Calculated properties

Crystal, System, Method, Remark, Result
α-cristobalite SiO2(101) with 4.9 F per nm², "etch step (*O)3SiF + CH3F(g) → (*O)2SiF2 + *OCH3 (CH3F breaking the Si-O back bond), 1.63 nm² cell", HSE06-D3(BJ)//r2SCAN+rVV10, not checked against measurements, adsorption energy ΔE_ads of the unreacted species (more negative = more strongly bound) -0.23 eV; reaction energy ΔEr (product relative to isolated reactants) 0.27 eV
clean Si(001)-2×1, "reaction H2O(g) → OH* + H* (dissociative adsorption; OH goes to the Si atom and H to the Ge atom) at neighbouring atoms of two dimers in one row (bare Si and bare Ge), 2.36 nm² cell", HSE06-D3(BJ)//r2SCAN+rVV10, not checked against measurements; the adsorbed state is at another site, E_ads of the unreacted molecule (negative = bound) -0.88 eV